orthorhombic BRh6Zn5 [Immm], (001) face, 12.2 Å film by DFT (PBEsol) -> mean density of states in a window of roughly ±0.2 eV centred on EF 0.724 states/eV per atom
TiRuAl5 [P4/mmm], Au substituting for Ru, 1 in 4 by hybrid DFT (HSE06) -> mean density of states in a window of roughly ±0.4 eV centred on EF 0.306 states/eV per atom
tetragonal In2Mg9Sn [P4/mmm], neutral N interstitial, 24-atom cell, from the pure elements by DFT (PBEsol) (remark: doubtful) -> ΔEf -1.7 eV
orthorhombic Ga8La2Ni [Cmmm], substitutional Si on the Ga site (site 2 of 3), 1 in 24 by hybrid DFT (HSE06) -> mean density of states in a window of roughly ±0.4 eV centred on EF 0.342 states/eV per atom